First-principles data

With G₀W₀@r2SCAN + r2SCAN relaxation energies, we obtain for interstitial Zn in MgO [Fm-3m] (remark: a lower state may be missing; the host's gap may be too narrow; not converged with the cell's size; not checked against measurements) a transition level above valence band (+2/+1) of 5.96 eV and a transition level above valence band (+1/0) of 6.21 eV. Calculations on the point defect Oᵢ in rhombohedral GeTe with r2SCAN+rVV10 with HSE06 band edges (remark: a lower state may be missing; spin-orbit coupling matters here, and is left out; this method missed its lab check) yield a transition level above valence band (0/-2) of 0.09 eV and a transition level below conduction band (0/-2) of 0.63 eV. With dielectric-dependent range-separated hybrid r2SCAN, we obtain for the intralayer S interstitial in freestanding monolayer 2H-WS₂ under 4% biaxial tensile strain (remark: the same atoms are lower as another defect; one charge is never the lowest in HSE06 (negative U); such values missed their lab check) a transition level above valence band (0/-1) of 2.08 eV, a transition level below conduction band (0/-1) of -0.17 eV and a transition level relative to the vacuum level (0/-1) of -4.09 eV. Calculations on single Zr adatom on a freestanding 1T-ZrSe₂ monolayer with HSE06 (remark: such values missed their lab check) yield a transition level above valence band (+2/+1) of 0.46 eV, a transition level below conduction band (+2/+1) of 0.74 eV, a transition level relative to the vacuum level (+2/+1) of -5.71 eV, a transition level above valence band (+1/0) of 0.71 eV, a transition level below conduction band (+1/0) of 0.49 eV and a transition level relative to the vacuum level (+1/0) of -5.47 eV. With DD-r2SCAN, we obtain for a Hᵢ-N_O pair in monoclinic O₂Zr [No. 14] (in its lowest form at each charge) (remark: the pair may not be bound; its two charges lie on unlike sites or axes; not checked against measurements) a transition level above valence band (0/-2) of 4.92 eV, a pressure coefficient of the transition level's height above the valence band (0/-2) of 23 meV/GPa and a pressure coefficient of the transition level's depth below the conduction band (0/-2) of -21 meV/GPa. Calculations on the point defect Si_As in B3 AlAs with r2SCAN with HSE06 band edges + a polaron self-interaction correction (remark: may be too deep; this method missed its lab check) yield a transition level above valence band (0/-1) of 0.57 eV and a transition level below conduction band (0/-1) of 1.52 eV. Calculations on Rh_Mo in free-standing monolayer 2H-MoTe₂ with rev-vdW-DF2 (remark: such values missed their lab check) yield a transition level above valence band (0/-1) of 0.95 eV, a transition level below conduction band (0/-1) of 0.16 eV and a transition level relative to the vacuum level (0/-1) of -4.13 eV. Calculations on the point defect Hfᵢ in monoclinic HfO₂ [No. 14] (net spin 0 μB at charge 0 and 1 μB at charge -1) with HSE06 yield a transition level above valence band (0/-1) of 5.20 eV and a transition level below conduction band (0/-1) of 0.52 eV. With HSE06, we obtain for interstitial Ta in 4H-SiC [P63mc] (net spin 0 μB at charge +1 and 1 μB at charge 0) a transition level above valence band (+1/0) of 2.35 eV and a transition level below conduction band (+1/0) of 0.79 eV. Calculations on substitutional defect Mg_In in an unsupported InSe sheet one monolayer thick with r2SCAN+rVV10 (remark: such values missed their lab check) yield a transition level above valence band (+1/0) of 0.29 eV, a transition level below conduction band (+1/0) of 1.78 eV, a transition level relative to the vacuum level (+1/0) of -5.98 eV, a transition level above valence band (0/-1) of 0.91 eV, a transition level below conduction band (0/-1) of 1.16 eV and a transition level relative to the vacuum level (0/-1) of -5.36 eV. Calculations on the point defect Cr_Si in zinc-blende Ge₀.₅Si₀.₅ with HSE06 (remark: less sure for a partly filled d or f shell; this method missed its lab check) yield a transition level above valence band (0/-1) of 0.63 eV and a transition level below conduction band (0/-1) of 0.46 eV. With r2SCAN+rVV10 with HSE06 band edges, we obtain for the point defect Ruᵢ in wurtzite CdSe [No. 186] (remark: a lower state may be missing; spin-orbit coupling matters here, and is left out; less sure for a partly filled d or f shell) a transition level above valence band (+2/+1) of 0.88 eV, a transition level below conduction band (+2/+1) of 0.70 eV, a transition level above valence band (+1/0) of 1.40 eV and a transition level below conduction band (+1/0) of 0.19 eV.